Task: estimate the PBE+D3(BJ) result for a neutral Ag interstitial in NaLiAg2Cl4 (space group Pmm2) (32-atom cell, from the pure elements) (remark: doubtful: it includes the strain energy of another functional's geometry).
Answer: E_form 2.42 eV

Task: estimate the LDA result for a sheet of copper(I) iodide (space group P3m1) (layer number N = 1).
Answer: directionally averaged hole effective mass (harmonic mean) 0.593 mₑ

Task: estimate the r2SCAN+rVV10 result for the zinc-blende aluminum phosphide (110) surface (space group F-43m) (t_film = 7.8 Å).
Answer: electron affinity χ 4.26 eV

Task: estimate the PBE result for WN (space group P63mc).
Answer: density of electronic states g(E) within roughly 0.4 eV on either side of the Fermi level 0.681 states/eV per atom

Q: What does PBEsol give for hafnium at the titanium position in Ti2CO (space group R-3m) (dopant: Hf, 7.14%)?
A: The density of electronic states g(E) within roughly 0.4 eV on either side of the Fermi level is 0.387 states/eV per atom.

Task: estimate the PBE result for In6P4SbAs (space group C2).
Answer: E_f -0.19 eV/atom

Q: What does TPSS give for a neutral H interstitial in LiSb (space group P4/mmm) (32-atom cell) (remark: doubtful)?
A: The density of electronic states g(E) within roughly 0.4 eV on either side of the Fermi level is 0.310 states/eV per atom.

Q: What does PBEsol give for the PdAuSn8 (010) surface (space group C222) (t_film = 5.8 Å)?
A: The work function φ is 4.16 eV.

Task: estimate the PET-MAD-S 1.6 (machine-learned potential) result for TaNbAsP (space group Imm2).
Answer: cell volume per atom 16.7 Å3/atom

Q: What does r2SCAN give for the Th2Al (101) surface (space group I4/mcm) (t_film = 11.2 Å)?
A: The density of electronic states g(E) within roughly 0.2 eV on either side of the Fermi level is 1.189 states/eV per atom.

Q: What does PBEsol give for Hf2CN (space group Pmmn) (remark: doubtful: it includes the strain energy of another functional's geometry)?
A: The E_f is -1.50 eV/atom.

Q: What does PBE give for a sheet of Al2SeS?
A: The computed bandgap energy is 2.04 eV.

Task: estimate the r2SCAN+D4 result for Bi2Sb2Se3Te2S (space group Cm) (remark: doubtful: the gap is so narrow that the bands may be inverted).
Answer: CBM effective mass 0.14 mₑ

Task: estimate the PBEsol result for Al3As2Sb (space group Imm2).
Answer: a 4.128 Å, b-axis length 12.38 Å, lattice constant c 5.832 Å, ρ 3.929 g/cm³, mean nearest-neighbour (NN) spacing 2.490 Å and minimum interatomic distance 2.463 Å

Task: estimate the PBEsol result for a neutral platinum vacancy defect in BaPtAs (space group P213) (24 atoms per supercell, pure elements as reference).
Answer: E_form 1.44 eV

Task: estimate the r2SCAN result for the Fe5PtNi4 (110) surface (space group Pmmm) (t_film = 4.2 Å).
Answer: magnetic moment 1.86 μ_B/atom